Calculated properties

Formula; Space group; System; Functional; Result
hexagonal Lu-Pt-Sn compound LuPtSn; No. 189; -; rSCAN; average volume per atom 20.8 Å3/atom
tetragonal lanthanum palladium phosphide LaPd2P2; No. 139; (001) biaxial strain, ε = +1.2%; PET-OMat-S (machine-learned potential); average volume per atom 18.0 Å3/atom
cubic vanadium nickel silicide VNiSi; No. 216; -; LDA; net spin moment 0.27 μB/atom
L12 YAl3; -; -; PET-OMat-S (machine-learned potential); average volume per atom 19.4 Å3/atom